{"formula": "monoclinic HfO2", "sg": "P21/c", "case": "Be on Hf's site, net spin 1 μB at charge -1 and 0 μB at charge -2", "xc": "HSE06", "remark": "it has rearranged away from the named sites; one charge is never the lowest (negative U); such values missed their lab check", "effective mode energy in charge state -1, one-dimensional -1/-2 configuration coordinate [meV]": 28, "Franck–Condon shift dFC in charge state -2, from the geometry of charge state -1 [eV]": 1.50, "S (q = -2, from the q = -1 geometry)": 41, "effective mode energy in charge state -2, one-dimensional -1/-2 configuration coordinate [meV]": 32, "emission FWHM at 0 K for electron capture in charge state -1 [eV]": 0.60}
{"formula": "α-GaN", "case": "Hg-for-Ga substitution, total spin moment of 2 μB in the +1 charge state and 1 μB in the 0 charge state", "xc": "r²SCAN", "remark": "one charge would lose its carrier to a band; such values missed their lab check", "effective mode energy in charge state +1, one-dimensional +1/0 configuration coordinate [meV]": 19, "Franck–Condon shift dFC in charge state 0, from the geometry of charge state +1 [eV]": 0.22, "S (q = 0, from the q = +1 geometry)": 4.7, "effective mode energy in charge state 0, one-dimensional +1/0 configuration coordinate [meV]": 24}